formula & symmetry & system & theory & result \\
\hline
YNbSe$_{4}$ & C2/c, no. 15 & - & r²SCAN & calculated density 5.528 g cm⁻³; mean nearest-neighbour distance 2.577 Å; cell parameter a 8.160 Å; unit-cell edge length b 14.16 Å; lattice constant c 6.440 Å; β angle of the conventional unit cell 126.5 deg \\
SrPb$_{2}$As$_{2}$ & P$\bar{3}$m1, no. 164 & - & r²SCAN & calculated density 6.937 g cm⁻³; mean nearest-neighbour distance 3.004 Å; cell parameter a 5.138 Å; lattice constant c 6.825 Å; average nearest-neighbor distance at the 4-coordinate Pb site 3.014 Å \\
WCu$_{3}$ & Fm$\bar{3}$m, no. 225 & ε$_{biax}$ = -1.2% in the (001) plane & r²SCAN & calculated density 12.35 g cm⁻³; mean nearest-neighbour distance 2.539 Å; shortest Cu nearest-neighbour distance 2.539 Å; largest Cu–ligand distance in the first coordination shell 2.539 Å; strain perpendicular to the (001) plane 2.389 % \\
SrPtSn$_{2}$Ge & I4mm, no. 107 & - & r²SCAN & calculated density 8.139 g cm⁻³; mean nearest-neighbour distance 2.735 Å; cell parameter a 4.719 Å; lattice constant c 10.86 Å; average nearest-neighbor distance at the 5-coordinate Pt site 2.632 Å \\
ordered Ga$_{0.25}$In$_{0.75}$As$_{0.5}$Sb$_{0.5}$ & Pm, no. 6 & - & r2SCAN+rVV10 & calculated density 5.625 g cm⁻³; mean nearest-neighbour distance 2.615 Å; cell parameter a 7.177 Å; unit-cell edge length b 4.357 Å; lattice constant c 7.624 Å; β angle of the conventional unit cell 90.22 deg \\
LiLuPtGe & F-43m & - & GGA-PBEsol & calculated density 11.53 g cm⁻³; mean nearest-neighbour distance 2.761 Å; cell parameter a 6.375 Å; average nearest-neighbor distance at the 8-coordinate Pt site 2.761 Å \\
TaW$_{4}$MoAs$_{6}$ & P3m1, no. 156 & - & r²SCAN & calculated density 11.40 g cm⁻³; mean nearest-neighbour distance 2.520 Å; cell parameter a 3.062 Å; lattice constant c 26.23 Å; average nearest-neighbor distance at the 4-coordinate As site 2.541 Å \\
Nb5Cr2 & R-3m & - & r²SCAN & calculated density 8.389 g cm⁻³; mean nearest-neighbour distance 2.647 Å; cell parameter a 4.492 Å; lattice constant c 19.32 Å; average nearest-neighbor distance at the 8-coordinate Cr site 2.708 Å \\